r²SCAN+rVV10 run on MFM capacitor at V = 0 (film: Pca21 HfO2 (001), both electrodes: TiN (111) with Ti termination), 8 cation planes thick, rock-salt TiN strained to fit the film, abrupt single-domain model, polarization counted from cubic fluorite, with 1/2 O added and 1/2 H added for each outermost cation at its top interface, polarized toward the top interface, at the interface that the polarization points toward (remark: not checked against measurements) finished: areal density of contacts between hydrogen in the film and titanium in the electrode = 6.4 per nm², minimum d(H–Ti) across the interface (film H, electrode Ti) = 1.79 Å, average H(film)–Ti(electrode) contact distance = 1.92 Å, areal density of contacts between oxygen in the film and titanium in the electrode = 20.4 per nm², minimum d(O–Ti) across the interface (film O, electrode Ti) = 1.99 Å, average O(film)–Ti(electrode) contact distance = 2.11 Å